Simulation summary

Task: estimate the r2SCANh result for HfSn2S5Se in No. 8 (uniaxial strain ε = -3% along [001]).
Answer: calculated Eg (direct) 1.772 eV

Task: estimate the BLYP result for V3Ir5 in No. 38.
Answer: density of states within about 0.2 eV of the Fermi energy 0.827 states/eV per atom

Task: estimate the r2SCAN result for Cs2KRbAu2P2 in No. 6 (under an applied pressure of 8 GPa) (remark: without LO-TO splitting).
Answer: highest phonon wavenumber at q = 0 (without LO–TO splitting) 358 1/cm

Q: What does PBEsol+SOC give for HfAg5 in No. 123 (+2% (001) biaxial strain)?
A: The density of states within about 0.2 eV of the Fermi energy is 0.578 states/eV per atom.

Q: What does MACE-MPA-0 (machine-learned potential) give for GaCuOS in R-3m (remark: doubtful: the cell is unstable against strain in DFT)?
A: The C11 is 112.9 GPa, the C12 is 130.7 GPa, the C13 is 82.96 GPa, the C33 is 190.5 GPa and the C44 is 24.13 GPa.

Task: estimate the r2SCAN+D3(BJ) result for PtBr3I in No. 12 (remark: doubtful).
Answer: low-frequency dielectric constant 12.8

Q: What does PBEsol give for Mg3ZnSi2 in No. 224?
A: The density of states within about 0.4 eV of the Fermi energy is 0.177 states/eV per atom, the isotropic shear modulus μ (Hill approximation) is 38.07 GPa, the E_VRH is 94.20 GPa, the largest normal-mode wavenumber at the simulation cell's Brillouin-zone center is 346.3 1/cm, the alloy formation enthalpy from the Fm-3m parent compounds Mg2Si and Zn2Si is 22.44 meV per atom and the Hill-averaged Poisson ratio is 0.237.

Q: What does HISS+SOC give for SnZr3CGe3 in No. 156?
A: The density of states within about 0.2 eV of the Fermi energy is 0.371 states/eV per atom.

Task: estimate the SevenNet-l3i5 (machine-learned potential) result for TaV2MoO6 in No. 146.
Answer: isotropic shear modulus μ (Hill approximation) 54.64 GPa, E_VRH 145.3 GPa, C11 207.9 GPa, C12 103.2 GPa, C13 112.1 GPa and C33 207.9 GPa

Q: What does PET-OMat-S (machine-learned potential) give for In5GaP5As in No. 156?
A: The B0 is 58 GPa.

Task: estimate the LDA result for Ag2CdO4 in No. 88.
Answer: formation energy -0.54 eV/atom

Task: estimate the r2SCAN+rVV10 result for Zr2VFe3 in No. 166 (under an applied pressure of 8 GPa) (remark: doubtful).
Answer: average volume per atom 14.3 Å3/atom